Within GGA-PBEsol, SnGe₃Si₂N₈ in Pm (ε_[010] = +0.8%, uniaxial) is found to have a longest N–X distance (X = first-shell neighbor) of 2.009 Å and a mean transverse strain ε_trans of -0.157 %. W₂MoN₃ in Amm2 was studied in GGA-PBE, where its longest N–X distance (X = first-shell neighbor) equals 2.235 Å. GaB₃N₂P₂ in Amm2 (P = 3 GPa) was studied in GGA-PBEsol, where its longest N–X distance (X = first-shell neighbor) equals 1.872 Å and its volumetric strain equals -1.720 %. Within r²SCAN, Hf₃ZrTi₂N₆ in P1̄ ((001) in-plane biaxial strain of +0.8%) is found to have a longest N–X distance (X = first-shell neighbor) of 2.272 Å and a lattice strain perpendicular to the (001) planes of -0.600 %. ZrV₄N₅ in Immm was studied in r²SCAN, where its longest N–X distance (X = first-shell neighbor) equals 2.253 Å. Within GGA-PBE, Hf₄ZrC₂N₃ in Imm2 is found to have a longest N–X distance (X = first-shell neighbor) of 2.334 Å. Ge₃Si₃N₈ in Pm ((010) in-plane biaxial strain of -2%) was studied in GGA-PBEsol, where its longest N–X distance (X = first-shell neighbor) equals 1.842 Å and its lattice strain perpendicular to the (010) planes equals 1.003 %. Sc₂In₃GaN₆ in Cm ((001) in-plane biaxial strain of -2.4%) was studied in GGA-PBEsol, where its longest N–X distance (X = first-shell neighbor) equals 2.380 Å and its lattice strain perpendicular to the (001) planes equals 2.048 %. TaNbN₂ in Pmm2 (P = 15 GPa) was studied in LDA, where its longest N–X distance (X = first-shell neighbor) equals 2.192 Å and its volumetric strain equals -3.721 %. Ga₃AlN₄ in Cm ((001) in-plane biaxial strain of +2%) was studied in GGA-PBE, where its longest N–X distance (X = first-shell neighbor) equals 2.015 Å and its lattice strain perpendicular to the (001) planes equals -1.612 %. Within GGA-PBEsol, Sc₂InN₃ in Immm ((001) in-plane biaxial strain of +1.2%) is found to have a longest N–X distance (X = first-shell neighbor) of 2.335 Å and a lattice strain perpendicular to the (001) planes of -0.657 %. HfTi₄N₅ in Immm was studied in GGA-PBE, where its longest N–X distance (X = first-shell neighbor) equals 2.209 Å. Sc₄AlN₅ in Immm ((010) in-plane biaxial strain of +1.6%) was studied in GGA-PBEsol, where its longest N–X distance (X = first-shell neighbor) equals 2.280 Å and its lattice strain perpendicular to the (010) planes equals -0.903 %. Within rev-vdW-DF2, GaB₃N₃As in Cm (P = 3 GPa) is found to have a longest N–X distance (X = first-shell neighbor) of 1.577 Å and a volumetric strain of -6.371 %. MgGa₂GeN₄ in Pmm2 ((001) in-plane biaxial strain of -2%) was studied in GGA-PBEsol, where its longest N–X distance (X = first-shell neighbor) equals 2.075 Å and its lattice strain perpendicular to the (001) planes equals 2.257 %. Within rVV10, AlBN₂ in Amm2 (P = 1 GPa) is found to have a longest N–X distance (X = first-shell neighbor) of 1.712 Å and a volumetric strain of -2.903 %.